First-principles data

Within PBEsol, C substituting for N (next to 2 Ta and 4 W) in TaW2MoN4 (Amm2) (25% C) is found to have a DOS within ~0.4 eV of E_F of 0.358 states/eV per atom.
Within r²SCAN, a neutral vacancy on the sulfur sublattice (V(S)) (next to 3 Cr) in CrNbS4 (P-6m2) (24 atoms/cell) is found to have a DOS within ~0.4 eV of E_F of 0.486 states/eV per atom, a spin polarization near E_F of 14.28 %, a total spin magnetic moment of the cell of 10.31 μ_B and a largest local spin magnetic moment μ_spin of 2.399 μ_B.
Ta6AsP5 (P-62m) was studied in PBEsol, where its DOS within ~0.4 eV of E_F equals 0.337 states/eV per atom and its excess enthalpy over a mechanical mixture of P63/mmc TaAs and P63/mmc TaP equals 3.820 meV per atom.
Tin replacing germanium (Sn(Ge)) in GeSb2Te4 (GST124) (R-3m) (1 in every 4 substituted) was studied in LDA, where its DOS within ~0.4 eV of E_F equals 0.463 states/eV per atom.
A neutral vacancy on the arsenic sublattice (V(As)) in Nb2CAs MAX phase (P63/mmc) (32 atoms/cell) was studied in PBEsol, where its DOS within ~0.4 eV of E_F equals 0.389 states/eV per atom.
Ga substituting for Si (next to 3 Ge, 2 Si and 5 W) in W3GeSi5 (Fmm2) (1 in 15) was studied in PBEsol, where its DOS within ~0.4 eV of E_F equals 0.182 states/eV per atom.
CuO (P42/mmc) was studied in LDA, where its DOS within ~0.4 eV of E_F equals 0.561 states/eV per atom.
I substituting for S in Hf2SSeTe2 (P3m1) (1 in 4) was studied in LAK, where its DOS within ~0.4 eV of E_F equals 0.271 states/eV per atom.
A neutral vacancy on the germanium sublattice (V(Ge)) (next to 1 Ge, 6 Pt and 1 Si) in ordered PtGe0.375Si0.625 (Pm) (32 atoms/cell) was studied in r²SCAN, where its DOS within ~0.4 eV of E_F equals 0.233 states/eV per atom.
Within r²SCAN, KScNb2O6 (P4/mmm) is found to have a DOS within ~0.4 eV of E_F of 0.473 states/eV per atom.
Within PBEsol, HfZr2TaO8 (I-42m) (remark: doubtful) is found to have a DOS within ~0.4 eV of E_F of 0.370 states/eV per atom.
Within GFN1-xTB (tight binding), a neutral silicon-on-germanium antisite defect (Si(Ge)) in Si4Ge3C (P-43m) (32 atoms/cell) is found to have a DOS within ~0.4 eV of E_F of 0.165 states/eV per atom.
Within AM05, a neutral vacancy on the titanium sublattice (V(Ti)) in TiNbCN (P4/mmm) (32 atoms/cell) is found to have a DOS within ~0.4 eV of E_F of 0.370 states/eV per atom.
ordered Al2P0.5Sb0.5Bi (P3m1) was studied in PBE, where its DOS within ~0.4 eV of E_F equals 0.069 states/eV per atom.
Within PBEsol, Zr3Ti3NiAl2 (Amm2) is found to have a DOS within ~0.4 eV of E_F of 1.095 states/eV per atom.
Within PBE, a neutral As-on-S antisite in Ag3AsS4 (P-43m) (32-atom cell) (remark: doubtful) is found to have a DOS within ~0.4 eV of E_F of 0.291 states/eV per atom.